Relaxed structures from a DFT study of N on O's site next to S on O's site in HfO2 (P21/c); on the O site with 4 Hf at a mean 2.20 Å and the O site with 3 Hf at a mean 2.08 Å

They can include metastable forms, forms that only their symmetry keeps from distorting, and reference structures, such as a clean host or a free molecule. Many lattices were held, and may come from another functional. Learned potentials proposed many of the starting structures, and made any amorphous part.

A supercell with the defect (48 Hf, 1 N, 94 O and 1 S atoms, net moment 1 μB), relaxed in HSE06:
144
Lattice="-4.2489 10.3633 -5.2169 4.2489 10.3633 5.2169 11.0918 -5.1816 -5.2374" pbc="T T T"
Hf 7.738 5.401 -8.928
O 6.171 6.514 -7.945
O 6.672 3.84 -7.733
O 6.656 9.024 -7.722
O 8.485 0.873 -7.051
O 3.385 6.025 -7.022
O 8.471 6.042 -7.034
O 8.474 11.222 -7.028
Hf 5.072 10.14 -6.763
Hf 5.112 4.957 -6.745
Hf 7.31 2.366 -6.32
Hf 2.209 7.541 -6.307
Hf 7.305 7.558 -6.305
O 9.06 -1.745 -6.063
O 3.922 3.427 -6.074
O -1.182 8.622 -6.1
O 9.035 3.455 -6.043
O 3.92 8.63 -6.023
O 9.03 8.632 -6.04
O 5.781 1.265 -5.392
O 10.856 1.255 -5.352
O 0.625 6.466 -5.351
O 10.851 11.62 -5.357
O 10.854 -3.936 -5.332
O 5.739 6.437 -5.333
O 10.84 6.434 -5.349
O 0.619 11.634 -5.292
O 5.737 11.607 -5.336
O 6.211 3.931 -5.115
O 1.108 9.131 -5.097
O 6.223 9.107 -5.109
O 8.055 1.703 -4.428
O 2.925 6.93 -4.399
O 8.034 6.916 -4.399
O -2.184 12.107 -4.404
O 2.924 12.089 -4.413
O 8.036 12.098 -4.404
Hf 9.763 2.792 -4.162
Hf -0.459 7.99 -4.158
Hf 9.783 13.146 -4.153
Hf 9.76 -2.376 -4.143
Hf 4.61 2.823 -4.138
Hf 4.66 7.987 -4.139
Hf 9.76 7.995 -4.14
Hf -0.462 13.19 -4.13
Hf 4.652 13.154 -4.147
Hf 6.833 0.206 -3.719
Hf 11.983 0.217 -3.705
Hf 1.76 5.411 -3.694
Hf 6.866 5.384 -3.699
Hf 11.985 5.396 -3.72
Hf 1.759 10.582 -3.672
Hf 6.875 10.575 -3.692
Hf 11.969 10.591 -3.717
Hf 6.932 15.699 -3.703
O 8.59 -0.885 -3.415
O 8.598 4.31 -3.443
O 3.516 4.395 -3.434
O -1.619 9.515 -3.442
O 3.486 9.503 -3.418
O 8.612 9.537 -3.441
O 3.491 14.695 -3.448
O 8.637 14.669 -3.431
N 5.212 1.298 -2.76
O 10.418 1.326 -2.735
O 0.193 6.535 -2.733
O 5.321 6.525 -2.719
O 10.421 6.51 -2.745
O 0.187 11.717 -2.712
O 5.296 11.688 -2.724
O 10.418 11.69 -2.746
O 5.35 16.794 -2.742
O 5.771 -1.429 -2.494
O 5.783 3.836 -2.505
O 10.903 3.828 -2.523
O 0.676 3.875 -2.504
O 0.671 9.035 -2.496
O 5.797 9.02 -2.5
O 10.916 9.03 -2.533
O 0.674 14.227 -2.507
O 5.789 14.188 -2.515
O 2.417 0.813 -1.794
O 7.596 0.855 -1.817
O 2.493 6.046 -1.79
O 7.577 5.961 -1.776
O 12.715 6.013 -1.819
O 2.485 11.223 -1.791
O 2.494 16.405 -1.811
O 7.577 11.188 -1.75
Hf 9.334 4.926 -1.564
Hf 4.241 -0.146 -1.451
Hf -0.889 4.977 -1.528
Hf 4.227 4.978 -1.53
Hf -0.897 10.148 -1.527
Hf 4.214 10.145 -1.544
Hf 9.319 10.121 -1.508
Hf -0.895 15.331 -1.524
Hf 4.219 15.334 -1.545
Hf 1.325 2.388 -1.071
Hf 6.438 2.369 -1.094
Hf 11.547 2.362 -1.092
Hf 1.325 7.563 -1.085
Hf 6.478 7.555 -1.102
Hf 11.588 7.562 -1.134
Hf 1.307 12.744 -1.084
Hf 6.43 12.762 -1.083
Hf 1.335 17.934 -1.098
O 8.301 8.423 -0.984
O 8.179 3.416 -0.831
O 13.274 3.441 -0.826
O 3.055 3.453 -0.82
O 3.054 8.627 -0.818
O 3.021 13.833 -0.829
O 10.045 6.369 -0.15
O 4.905 6.448 -0.107
O 4.78 11.648 -0.122
O 0.243 3.929 0.121
O 5.355 3.935 0.107
O 10.475 3.897 0.097
O 10.561 9.046 0.063
O 0.246 9.107 0.11
O 5.347 9.149 0.103
O 0.234 14.296 0.105
O 5.307 14.347 0.078
O 0.244 19.464 0.105
O 2.063 6.916 0.813
O 12.299 6.892 0.786
O 7.203 6.979 0.844
O 2.035 12.122 0.817
O 2.061 17.29 0.787
O 6.951 12.345 0.883
Hf 9.069 7.788 1.006
Hf 3.785 7.989 1.068
Hf 3.746 13.233 1.064
S 8.078 9.999 1.22
Hf 6.016 5.41 1.52
Hf 5.775 10.706 1.504
O 2.617 4.331 1.801
O 2.635 9.518 1.788
O 2.609 14.719 1.793
O 4.446 6.538 2.493
O 4.336 11.775 2.527
O 4.922 9.067 2.699
Hf 3.335 10.14 3.714
